First-principles data

Crystal  Space group  System  Functional  Result
Ba₃Sc₂F₁₂  P4/mbm, tetragonal  -  r2SCAN  theoretical density 4.83 g/cm3; formation energy ΔEcp relative to the most competing phases -47 meV/atom; cohesive energy (E_coh) 5.73 eV/atom
Zr₉N₈  I4/mmm, tetragonal  -  r2SCAN  heat of formation -1.84 eV/atom
Fe8Co3Au  P4/mmm  -  r2SCAN  formation energy ΔEcp relative to the most competing phases 48 meV/atom; cohesive energy (E_coh) 4.66 eV/atom; electronic DOS g(EF) 0.49 per eV per atom
ZnAu2GeS4  P-4  -  HSE06  computed energy gap 3.40 eV
Tl₂MgSnSe₄  I4̄2m, tetragonal  -  HSE06  computed energy gap 1.07 eV
GeSiSe2  P21/m  -  r²SCAN+rVV10  V/N 25.4 A^3/atom
calcite-type chromium borate  -  (101̄4) facet  r²SCAN+U  ionization potential (IP) 6.68 eV
LiNi2H4  Cmcm  -  r2SCAN  incompressibility 103 GPa